First-principles data

| Compound | Symmetry | Case | Theory | Remark | Result |
|---|---|---|---|---|---|
| Ga-site-doped GaAs (F-43m) with 3.4×10²⁰ Be atoms per cm³ (1.56% of that sublattice) | - | periodically repeated neutral dopants, lattice constants fixed at the undoped r2SCAN values, no SOC | DFT-r2SCAN | the same calculation in HSE06 missed its lab check | calculated band-gap change ΔE_g for jellium hole doping of the pure host to the same carrier concentration 0.003 eV; increase in the absorption threshold energy on adding the same number of holes to the undoped host in jellium 0.287 eV; conductivity effective mass of the undoped host with an equal hole concentration in jellium 0.397 m0; unscreened plasmon energy of the undoped host at matched hole density in a homogeneous neutralizing background 1.09 eV |
| CH₃O_ad → HCHO_ad + H_ad on TiSi₂(021) (C49 phase, Si termination, axes b > c > a) | - | - | harmonic transition-state theory on rev-vdW-DF2 | this method missed its lab check on barriers | log₁₀ of the forward rate constant k_f (s⁻¹) at 200 °C -4.3; log₁₀ of the forward rate constant k_f (s⁻¹) at 300 °C -1.5; log₁₀ of the forward rate constant k_f (s⁻¹) at 400 °C 0.5 |
| gaseous CHF2⁺ | - | singlet, cation of: difluoromethyl radical | ωB97X-D3(BJ) | - | Hirshfeld partial charge on carbon 0.51 e; Hirshfeld partial charge on hydrogen 0.20 e; q_Hirshfeld per F atom 0.15 e |
| gaseous AsPhCl2⁺ | - | doublet, cation of: dichloro(phenyl)arsine | ωB97X-D3(BJ) | - | Hirshfeld partial charge on arsenic 0.52 e; Hirshfeld charge on the phenyl ligand 0.35 e; q_Hirshfeld per Cl atom 0.07 e; Hirshfeld spin population ρ_spin(As) 0.47; Hirshfeld spin population on the phenyl ligand 0.26; spin population (Hirshfeld) of each chlorine atom 0.13 |
| P42/mnm phase of SnO₂ containing 1.7×10²¹ tungsten atoms per cm³ in place of 6.25% of its tin atoms | - | periodically repeated neutral dopants, lattice constants fixed at the undoped r2SCAN values, no SOC | HSE06 on r²SCAN geometries | this method missed its lab check; dopant states pin the Fermi level, so the carrier count is an estimate | c-axis electron conductivity mass of the pristine host under equivalent rigid-band n-type doping 0.266 m0; conductivity effective mass perpendicular to c (pristine host, rigid-band model, same electron density) 0.327 m0 |
| a Si dangling bond (backed by two O and one Ge) near the interface of SiO2 on Ge(001) | - | 1.1 Å into the amorphous SiO2 from interface 2, total charge 0, reaction: Si-H → bare Si + H in a nearby bond | RPBE + transition-state theory with a kT/h prefactor | one path at one site in one model; a route with other bond changes is lower; the same calculation in HSE06 missed its lab check | order of magnitude, log10(k/s⁻¹), of the forward rate with zero-point vibrational energy correction at 125 °C -24.9; order of magnitude, log10(k/s⁻¹), of the forward rate with zero-point vibrational energy correction at 400 °C -9.2; log10 of the reverse-reaction rate per second with zero-point vibrational energy correction, 125 °C 1.9; log10 of the reverse-reaction rate per second with zero-point vibrational energy correction, 400 °C 6.7 |
| an extra O atom in amorphous Ti37Al27C36 | - | mean over cells, without zero-point energy | RPBE on rescaled r²SCAN geometries | not checked against measurements; for H in metallic glasses such barriers are mostly above the measured ones; a learned potential made the glass | E_a,perm (per atom, vs. triplet O₂ gas) -2.55 eV |
| product complex (PC) for the ligand exchange HfI₄(g) + Al(CH₃)₃(g) → Hf(CH₃)I₃(g) + Al(CH₃)₂I(g) | - | multiplicity = 1 | ωB97M-V//ωB97X-D3(BJ) | not checked against measurements | enthalpy at 298 K with respect to the infinitely separated reactants -61.7 kJ mol⁻¹ |
| amorphous HfO₂/amorphous SiO₂ stack sandwiched between TiN(001) electrodes with 1.7 additional oxygen atoms/nm² | - | O atom (bonded to 2 Hf at 2.03 to 2.13 Å and 1 Ti at 2.08 Å; 2.8 Å from the defect's centre; 2.1 Å into the amorphous HfO2 from the electrode's outer plane) at an O vacancy (2.1 Å into the amorphous HfO2 from the electrode's outer plane) in a stack | PBEsol ΔSCF on r²SCAN geometries | atoms' shifts narrowly missed their lab check; one small model of the interface; includes a wider rearrangement of the stack; atoms move off their sites; the shift's zero is unsure by a few tenths of an eV | O 1s core-level shift relative to the mean binding energy 3 to 5.5 Å from the metal in defect-free amorphous HfO₂ -0.81 eV; initial-state contribution to the O 1s core-level shift relative to the average line 3 to 5.5 Å from the metal in defect-free amorphous HfO₂ -0.47 eV; final-state (screening) contribution to the O 1s binding-energy shift with respect to the mean peak position 3–5.5 Å from the metal in amorphous HfO₂ without the defect -0.34 eV |
| amorphous SiO₂ surface bearing 4.1 OH groups per nm² | - | MoO2Cl2 adsorbed on a full inhibitor layer of butylphosphonic acid (bound by BuPO3H2 + OH* → PC4H10O3* + H2O; 3.4 per nm²), cell footprint 1.45 nm² | transition-state theory on ωB97M-V//r²SCAN+rVV10 | not checked against measurements; one patch of a glass that a learned potential made; the slab has a lower form; with estimated vibrations | Arrhenius E_des for intact molecular desorption at 400 °C 0.87 eV; log10(k_des/s⁻¹) for molecular desorption at 250 °C 8.9; log10(k_des/s⁻¹) for molecular desorption at 400 °C 10.8; log10(k_des/s⁻¹) for molecular desorption at 550 °C 12.0 |
| hydroxylated monoclinic HfO2(-111), with 2.3 terminal OH and 2.3 bridging OH per nm² | - | surface Hf atom (bonded to 6 O, and to F of the adsorbate; 1.6 Å below the adsorbate-free surface's top heavy atom; one of 2 alike) beside intact adsorbed WF6, coverage 0.76 per nm² | PBEsol ΔSCF on r²SCAN+rVV10 geometries | its lab check passed, but had no case like this; its calibration, in a metal, may not carry over; less sure for a transition metal in a compound | Hf 4f7/2 BE (vs. E_vac of the adsorbate-free surface, one-point calibration to experiment) 21.25 eV |
| aqueous equilibrium [Zr(OH)4(H2O)2] + HSO3⁻ + H⁺ ⇌ [Zr(SO3)(OH)2(H2O)4] | - | ligand, in any protonation state: sulfite | PBE0-D3(BJ)/SMD//B3LYP-D4 with no outer waters and a literature proton hydration energy | not checked against measurements, and ωB97M-V/SMD's mean absolute error on binding constants is 8.1 log units | log K_eq at 25 °C 6.6 |
| amorphous Si3N4 with 4.3 NH2 and 4.3 NH per nm² | - | reaction iPrOH → OiPr* + H* (by O-H scission, opening one of the surface's Si-N bonds; iPrOH = isopropanol), 1.16 nm² cell, gas at 10 Pa | transition-state theory on r²SCAN+rVV10 | this method missed its lab check on sticking probabilities; its edge-sharing tetrahedra may be unusually reactive; one patch of a glass that a learned potential made; the product can fall back, so it assumes a further step that takes 1 s; the slab has a lower form | log10 of the net rate per site in s⁻¹ at 150 °C, for this reaction in the absence of competing ones -6.3; log10 of the net rate per site in s⁻¹ at 250 °C, for this reaction in the absence of competing ones -5.3; log10 of the net rate per site in s⁻¹ at 350 °C, for this reaction in the absence of competing ones -4.9; log10 of the net rate per site in s⁻¹ at 450 °C, for this reaction in the absence of competing ones -5.7 |
| the gas-phase dissociative ionization e⁻ + GaMe(iBu) → Ga(iBu) + CH3⁺ + 2 e⁻ | - | - | r²SCAN-D4//ωB97X-D3(BJ) | not checked against measurements | 0 K thermochemical threshold energy 11.67 eV |
| zinc-blende AlP | F-43m | C on Al's site | DFT-HSE06 | a lower state may be missing; this method missed its lab check on levels | 300 K emission peak width (FWHM) for capture of a VBM hole by the 0 charge state 0.29 eV |
| amorphous Ga2O3 | - | O atom (bonded to 3 Ga; 3.78 Å from the defect) at an O vacancy holding one H (charge -1; as H on metal; the missing O was bonded to 3 Ga; nearest metals Ga at 1.3 Å, Ga at 1.6 Å, Ga at 2.6 Å, Ga at 3.5 Å and Ga at 3.5 Å) | DFT-r2SCAN | not checked against measurements; a learned potential made the glass; metals trap two of the electrons, and in HSE06 such forms are almost never as stable as charge +1; without the cell's charged background, about 0.2 eV higher per unit of positive charge; with the core hole its sign may differ | initial-state contribution to the O 1s binding energy shift from the average over O atoms in the defect-free film -0.16 eV; initial-state chemical shift of the O 1s XPS binding energy from the same atom's defect-free value -0.26 eV |
| bare (110)-oriented tungsten surface | - | ordered monolayer of the alcohol C4H10O (R-OH → RO* + ½ H2, R = butyl), molecular coverage 4.04 nm⁻², 2 per periodic cell | rev-vdW-DF2 | not checked against measurements | reaction energy per molecule relative to the uncoated surface and gas-phase molecules (negative = favorable) -1.85 eV; areal reaction energy ΔE/A (uncoated surface and gas as reference, ΔE < 0 favorable) -7.5 eV/nm²; work function Φ of the uncoated substrate 5.10 eV |
| gas-phase reaction RhCp(CO)(PH3) → RhCp(PH3) + CO | - | - | a collision-limit estimate on PBE0-D3(BJ) | not checked against measurements; a species has a lower, rearranged form | log₁₀ of the upper-bound high-pressure-limit rate coefficient in s⁻¹ at 200 °C -8.4; log₁₀ of the upper-bound high-pressure-limit rate coefficient in s⁻¹ at 300 °C -3.7; log₁₀ of the upper-bound high-pressure-limit rate coefficient in s⁻¹ at 400 °C -0.4 |
| gaseous Ir(CO)(N2) | - | name: carbonyl(dinitrogen)iridium | r²SCAN-D4//ωB97X-D3(BJ) | not checked against measurements; includes a large, rough spin-orbit shift | electron affinity (vertical) 1.33 eV; adiabatic electron affinity 1.83 eV; anion vertical detachment energy 2.10 eV |
| gas-phase protolysis Si(CH3)3(N(CH3)2) + N2H4 → Si(CH3)2(N(CH3)2)(NHNH2) + CH4 | - | - | ωB97M-V//ωB97X-D3(BJ) | - | transmission coefficient κ (Eckart tunneling, highest TS, 100 °C) 2.2; transmission coefficient κ (Eckart tunneling, highest TS, 200 °C) 1.6; transmission coefficient κ (Eckart tunneling, highest TS, 300 °C) 1.4; transmission coefficient κ (Eckart tunneling, highest TS, 400 °C) 1.2 |
| bare (111)-oriented iridium surface | - | Ru atom (in C14H17Ru; bonded to 6 C, and to 3 Ir of the surface) of reacted Ru(EtCp)2 (split into C14H17Ru (on Ir) and H (on Ir)), coverage 0.98 × 10¹⁴ cm⁻² | PBEsol ΔSCF on r²SCAN+rVV10 geometries | its lab check passed, but had no case like this; its calibration, in a metal, may not carry over; other products may be lower; less sure for a transition metal in a compound | binding energy of the Ru 3d5/2 photoemission line (zero at the Fermi level, calibrated using one measured line) 279.89 eV |
| gaseous PF3 | - | 10 Pa diluted in 100 Pa N₂ | unimolecular rate theory on ωB97M(2)//PBE0-D3(BJ) | the same calculation in ωB97M-V missed its lab check on main-group rates | log10 of the upper-bound overall first-order rate of one-step unimolecular decomposition in s⁻¹ at 100 °C -62.0; log10 of the upper-bound overall first-order rate of one-step unimolecular decomposition in s⁻¹ at 200 °C -46.1; log10 of the upper-bound overall first-order rate of one-step unimolecular decomposition in s⁻¹ at 300 °C -35.9; log10 of the upper-bound overall first-order rate of one-step unimolecular decomposition in s⁻¹ at 400 °C -28.7 |
| a-InZnO (In:Zn = 1:2) | - | O atom (bonded to 2 In and 2 Zn; 3.22 Å from the defect) at interstitial H (charge -1; as a hydroxyl; nearest metals Zn at 2.5 Å, Zn at 2.5 Å, Zn at 2.7 Å, In at 2.9 Å and Zn at 3.1 Å) | LAK on r²SCAN geometries | such values missed their lab check; a learned potential made the glass; it may ionize in a larger cell; metals trap two of the electrons, and in HSE06 such forms are almost never as stable as charge +1; includes a lasting rearrangement of the glass | ¹⁷O quadrupolar coupling constant C_Q -2.11 MHz |
| 4H-SiC | - | C interstitial, net magnetization 0 μB (q = +2), 1 μB (q = +1) | HISS | such values missed their lab check | emission FWHM at 0 K for electron capture in charge state +2 0.45 eV |
| the reaction MoCp(CO)2(NO)* → Mo(CO)2(NO)* + (Cp)* on Mo(321) precovered with 1.8 (Cp) per nm² | - | 1.67 nm² cell | RPBE//rev-vdW-DF2 | the barrier may be far too high, as the path may not begin at the reactant's lowest pose | E_TS − E(gas-phase reactant) -0.04 eV |
| amorphous phase of In-Ga-Zn-O with 2:1:1 cation stoichiometry | - | In atom (neighbours O at 2.04, 2.14, 2.15, 2.33 and 2.38 Å; nearest metal Ga at 3.22 Å; 4.68 Å from the defect) at interstitial H (charge 0; as H on metal; nearest metals In at 1.9 Å, Ga at 2.5 Å, In at 3.0 Å, Zn at 3.2 Å and In at 3.3 Å) | DFT-r2SCAN | a learned potential made the glass; the structure isn't a minimum in HSE06; this method's Ga and In couplings were 30 to 70% too small in two measured radicals; the isotropic part lacks core polarization; this form is never the stable one in HSE06 | ¹¹⁵In isotropic hyperfine coupling constant -65.8 MHz; A_min(¹¹⁵In) (hyperfine principal value of smallest magnitude) -64.2 MHz; A_mid(¹¹⁵In) (hyperfine principal value of intermediate magnitude) -66.3 MHz; principal ¹¹⁵In hyperfine coupling constant of greatest magnitude -66.8 MHz |
| gas-phase reaction GeMe3(OtBu) → GeMe3(OH) + Me2C=CH2 | - | - | r²SCAN-D4//PBE0-D3(BJ) | not checked against measurements | enthalpy of reaction at 298 K 57.5 kJ mol⁻¹ |
| I atom elimination from SiH₂ClI upon gas-phase electron capture to leave the SiH₂Cl⁻ anion | - | - | CCSD(T)//ωB97X-D3(BJ) | not checked against measurements | 0 K thermochemical threshold energy 1.27 eV |
| otherwise clean Si(001)-2×1 | - | reaction Ga(CH3)2* → GaCH3* + CH3* (decomposition of an adsorbed fragment; the group's CH3 moves to a surface Si atom that is three or more bonds from its site, and its Ga atom bonds to a surface Si atom that is two bonds from its site) at the two atoms of one dimer (Si-Ga(CH3)2 and Si-CH3), 2.36 nm² cell | HSE06-D3(BJ)//r²SCAN+rVV10 | not checked against measurements | reaction energy to the product, at the best site found -1.45 eV |
| pre-reactive complex for Si(OCH₃)₃(CH₂CH₂CH₃) + cyclo-(OSiH₂OSiH₂OSiH₂OSiH₂) → Si(OCH₃)₂(CH₂CH₂CH₃)(OSiH₂OSiH₂OSiH₂OSiH₂OCH₃) (gas phase) | - | singlet; second reactant: a molecular model of a siloxane ring of four Si; surface modeled: silica | PBE0-D3(BJ)//ωB97X-D3(BJ) | not checked against measurements | enthalpy at 298 K with respect to the infinitely separated reactants -40.2 kJ mol⁻¹ |
| w-AlN with 25% of the cation sites occupied by Mg and 25% by Hf (dopants in every other c-plane only) | - | unstrained single-domain Al₂₄Mg₁₂Hf₁₂N₄₈ supercell | DFT (LDA) | not checked against measurements | stiffness tensor element c11 273 GPa; stiffness tensor element c12 126 GPa; stiffness tensor element c13 125 GPa; stiffness tensor element c33 182 GPa; stiffness tensor element c44 76 GPa |
| gas-phase dissociative ionization e⁻ + Ta(NtBu)(NEtMe)3 → Ta(NtBu)(NEtMe)2⁺ (rearranged) + NEtMe + 2 e⁻ | - | - | ωB97M-V//ωB97X-D3(BJ) | not checked against measurements | 0 K thermochemical threshold energy 9.68 eV |